| crystal | system | method | remark | initial-state O 1s binding energy relative to the average for oxygen in the defect-free film [eV] | ΔEB(O 1s, initial state) with respect to the same site in the defect-free cell [eV] |
|---|---|---|---|---|---|
| amorphous form of InGaZnO4 | O atom (bonded to 1 In, 1 Ga and 1 Zn; 2.73 Å from the defect) at interstitial H (charge -1; as H on metal; nearest metals Zn at 1.6 Å, In at 2.0 Å, Zn at 2.5 Å, Zn at 2.5 Å and Ga at 3.0 Å) | r2SCAN meta-GGA | not checked against measurements; a learned potential made the glass; usually not the lowest form at this charge; without the cell's charged background, about 0.2 eV higher per unit of positive charge; with the core hole its sign may differ | -0.56 | -0.40 |